Calculated properties

Q: What does r2SCAN-D4/SMD//B3LYP-D4 give for H3O⁺-assisted hydrolysis of Si(OH)F2–CH3 (a cluster mimicking low-k organosilica) at the Si–C bond in water (explicit solvation by 3 further H2O, 1 mol dm⁻³ etchant, by an associative mechanism) (remark: this method missed its lab check; probably too high, as the hydronium must stay beside the bond)?
A: The overall free-energy barrier ΔG‡ (25 °C, largest climb from the reactants or any earlier minimum) is 171.3 kJ mol⁻¹ and the base-10 logarithm of the per-bond Eyring rate in s⁻¹ at 25 °C and an etchant concentration of 1 mol L⁻¹ is -17.2.

Q: What does r2SCAN-D4//PBE0-D3(BJ) give for the gas-phase reaction Cu(acnac)2 → Cu(acnac) + acnac (acnac: 4-methylamino-3-penten-2-onato) (remark: not checked against measurements)?
A: The bond dissociation energy at 298 K (as an enthalpy) is 299.7 kJ mol⁻¹.

Q: What does HSE06 ΔSCF on r2SCAN geometries give for a pair made of interstitial O and substitutional B on the Ge site in zinc-blende SiGe (an ordered alloy, charge -1, atom: O with 1 B at 1.41 Å and 1 Si at 1.59 Å, part of the defect) (remark: such values missed their lab check; one k-point can split like atoms by about 0.3 eV)?
A: The O 1s binding energy minus that of interstitial oxygen in charge state 0 is 0.17 eV.

Q: What does detailed balance with unit sticking on optB88-vdW//rev-vdW-DF2 give for MoOF adsorbed on the Mo(111) surface (remark: the same calculation in rev-vdW-DF2 missed its lab check on binding energies)?
A: The log10(k_des/s⁻¹) at 200 °C is -49.3, the log10(k_des/s⁻¹) at 300 °C is -37.5 and the log10(k_des/s⁻¹) at 400 °C is -29.2.

Q: What does scalar-relativistic LDA give for an isolated Cl⁰–Ru⁰ atom pair (lowest potential curve found, separated-atom asymptote set to zero) (remark: not checked against measurements)?
A: The interaction potential at an internuclear distance of 2 Å is -4.421 eV.

Q: What does LAK on r2SCAN geometries give for an O atom (bonded to 2 In and 2 Zn; 3.23 Å from the defect) at an O vacancy holding one H (charge +1; as H on metal; the missing O was bonded to 3 In and 1 Zn; nearest metals In at 2.0 Å, In at 2.3 Å, In at 2.5 Å, Zn at 2.6 Å and Zn at 2.6 Å) in amorphous ternary oxide containing indium and zinc in a mole ratio of 1 to 1 (remark: such values missed their lab check; a learned potential made the glass)?
A: The ¹⁷O quadrupolar coupling constant C_Q is -2.06 MHz.

Task: estimate the r²SCAN result for Mn segregant at the Ti-terminated Rh(111)/TiN(111) coincidence interface (on the most loosely packed Rh site, 1.00 nm²/solute, 16:13 matched surface cells, rotated 13.9°, TiN strained by -0.4%/-0.4%) (remark: not checked against measurements; an idealized interface, with no sites tried inside the TiN).
Answer: ΔE_seg (bulk Rh substitutional reference, negative = exothermic segregation) 0.72 eV

Q: What does LDA give for perovskite-phase CaTiO3 with Ge occupying 1 of the Ti sites in 8 formula units (fully relaxed, P-1, pseudocubic setting, a ≤ b ≤ c) (remark: not checked against measurements)?
A: The a-axis lattice constant is 3.749 Å, the lattice constant b is 3.762 Å, the lattice parameter c is 3.764 Å, the volume per f.u. is 53.06 Å3, the mean bridging-anion bond angle between neighbouring octahedra is 153.5 ° and the largest cell-angle deviation Δθ_max from 90° is 1.1 °.

Q: What does r2SCAN+rVV10 give for an unsupported ultrathin film of alpha-phase Ga2O3 (corundum, R-3c) consisting of 4 cation layers parallel to (11-20) (Miller indices referred to a 5.0 × 5.0 × 13.4 Å cell, clean surface) (remark: not checked against measurements; it may have no barrier to the lower form; only metastable)?
A: The average bond length d_avg of O coordinated to 2 metal atoms at the surface with lower E_vac is 1.81 Å, the average net charge from Bader partitioning for oxygen bonded to 2 cations at the surface with the lower vacuum energy level is -1.23 e, the average bond length d_avg of O coordinated to 3 metal atoms at the surface with lower E_vac is 1.96 Å, the average net charge from Bader partitioning for oxygen bonded to 3 cations at the surface with the lower vacuum energy level is -1.26 e, the average bond length d_avg of O coordinated to 4 metal atoms at the surface with lower E_vac is 2.04 Å and the average net charge from Bader partitioning for oxygen bonded to 4 cations at the surface with the lower vacuum energy level is -1.30 e.

Task: estimate the r²SCAN result for an O atom (bonded to 2 In and 2 Zn; 3.36 Å from the defect) at an O vacancy holding two H (charge +2; as one H on metal and a hydroxyl; the missing O was bonded to 2 In, 1 Ga and 1 Zn; nearest metals Ga at 1.9 Å, Zn at 2.1 Å, In at 2.3 Å, In at 2.5 Å and Zn at 3.3 Å) in a-InGaZnO4 (cooling rate 3 K/ps) (remark: such values missed their lab check; a learned potential made the glass; the sign means little, as η is near 1).
Answer: ¹⁷O quadrupolar coupling constant C_Q 1.59 MHz and EFG asymmetry parameter η 0.90

Task: estimate the r2SCAN+rVV10 result for a surface Si atom (bonded to 3 Si, and to F of the adsorbate; 1.5 Å below the adsorbate-free surface's top heavy atom) beside reacted XeF2 (split into Xe (with no bond to the surface) and 2 × F (on Si)) on Si(100)-2×1 surface saturated with H–Si–Si–OH dimers, all oriented the same way within a row (adsorbed at an areal density of 0.85/nm²) (remark: other products may be lower).
Answer: d_min(Si–Si) 2.35 Å, maximum Si–Si bond length 2.41 Å and Si(surface)-F(adsorbate) bond distance 1.62 Å

Q: What does HSE06 give for the (-201) twin plane in monoclinic HfO2 (remark: not checked against measurements)?
A: The E_GB is 1.493 J/m^2.

Task: estimate the LDA result for polar Pca2₁ ZrO2 containing Lu on 6.25% of cation sites together with compensating O-site vacancies on 1.56% of O sites (ε_biax = -2%, (001) film, one Zr30Lu2O63 SQS, monodomain, axes: 1 long, 3 along P (P = 0 in fluorite)) (remark: not checked against measurements; functionals disagree widely).
Answer: piezoelectric coefficient e33 -1.00 C m⁻²

Q: What does HSE06 on r2SCAN+rVV10 geometries give for Ti in place of Hf at the 180° domain wall on (010) in polar orthorhombic (Pca21) HfO2 (with the tetragonal pattern reversed and the polar layers in register, which is locally Pbca, charge 0, defect at (0, 0, 0) of the non-polar parent's cell, one defect per 53 Å² of wall, wall moving with oxygen crossing the cation plane) (remark: not checked against measurements)?
A: The energy barrier for the domain wall to step through the defect in the easier direction is 0.814 eV, the E_b (wall step through the defect, harder direction) is 0.820 eV, the maximum cumulative energy rise as the domain wall passes the defect, easier direction is 0.985 eV, the overall DW propagation barrier across the defect site (harder direction) is 0.986 eV and the clean-wall barrier for an equal wall area is 0.930 eV.

Q: What does B2GP-PLYP-D3(BJ)//ωB97X-D3(BJ) give for the gas-phase dissociation InMeI → InI + CH3 (remark: not checked against measurements)?
A: The D_0 is 0.55 eV.

Task: estimate the harmonic transition-state theory on optB88-vdW//rev-vdW-DF2 result for the reaction TiH(NH)F* → TiH(NH)* + F* on N/Ti-terminated TiN(100) (remark: the same calculation in rev-vdW-DF2 missed its lab check on barriers).
Answer: log10 of the forward rate constant in s⁻¹ at 200 °C -6.8, log10 of the forward rate constant in s⁻¹ at 300 °C -3.4, log10 of the forward rate constant in s⁻¹ at 400 °C -1.1 and log₁₀(k_−1/s⁻¹), reverse step, per site with θ = 1 for each reacting adsorbate, T = 300 °C 6.7